Calculated properties

We ran DFT-r2SCAN on Dy$_{6}$Ni$_{16}$Be$_{7}$ (space group Fm$\bar{3}$m) and found that its density is 8.71 g/cm³, its energy above competing phases is 102 meV/atom and its states at Fermi level is 0.43 per eV per atom.
We ran r²SCAN+U on VO$_{2}$ (space group C2/m) and found that its density is 3.81 g/cm³ and its energy above competing phases is 26 meV/atom. As measured, VO2 (P21/c) has a density of 4.65 g/cm³ (specific gravity).
We ran DFT-r2SCAN on ScUS$_{3}$ (space group Cmcm) and found that its density is 5.94 g/cm³, its energy above competing phases is -18 meV/atom and its cohesive energy is 5.77 eV/atom.
When EuAg7ZnIn7Te12Se4 (space group P1) is calculated with r²SCANh, the density is 5.80 g/cm³ and the energy above competing phases is 77 meV/atom.
We ran DFT-r2SCAN on CaZr$_{2}$ON$_{2}$ (space group I4/mmm) and found that its density is 5.89 g/cm³, its energy above competing phases is 103 meV/atom, its cohesive energy is 6.59 eV/atom and its states at Fermi level is 0.21 per eV per atom.
When ScSbS3 (space group Pnma) is calculated with DFT-r2SCAN, the density is 3.69 g/cm³ and the cohesive energy is 4.34 eV/atom.
We ran r²SCAN+rVV10 on Fe2P-type Ni$_{2}$P and found that its density is 7.61 g/cm³, its cohesive energy is 4.96 eV/atom and its states at Fermi level is 0.632 per eV per atom. In the lab, it shows a density of 7.33 g/cm³ (hexagonal).
We ran r²SCAN+rVV10 on CsScO$_{2}$ (space group C2/c) and found that its density is 3.69 g/cm³, its energy above competing phases is 201 meV/atom and its cohesive energy is 5.44 eV/atom.